Computed values

* CO2 (Pnma), at 2 GPa: r2SCAN+D3(BJ) electron band mass 0.92 m₀
* Sr2BiSbO6 (C2/m): SevenNet-l3i5 (machine-learned potential) frequency of the lowest Γ-point optical mode (negative values denote imaginary frequencies) 74.03 cm^-1
* tetragonal Y2TiNiSi2 (P-4m2): revTPSS magnetic moment 0.17 μB per atom
* cubic Sr2ScAuO6 (Fm-3m), under an applied pressure of 6 GPa: r²SCAN (remark: doubtful) electron band mass 0.50 m₀